[SevenNet-l3i5 (machine-learned potential)] orthorhombic NiTiSi2(100) slab (Pmn21), d_slab = 5.7 Å: surface energy = 1.30 J/m²
[DFT-PBEsol] rutile VO2(100) slab (P42/mnm), d_slab = 9.1 Å: density of states within about 0.2 eV of the Fermi level = 0.392 states/eV per atom, spin polarisation near the Fermi level = 96.24 %